Computed values

A Zn atom (bonded to 4 O at 1.91 to 2.11 Å) in a-GaZnO (Ga:Zn = 1:5) (no defects, quench #7) was studied in LAK on r2SCAN geometries (remark: such values missed their lab check; a learned potential made the glass), where its zinc-67 quadrupolar coupling C_Q equals 39.7 MHz.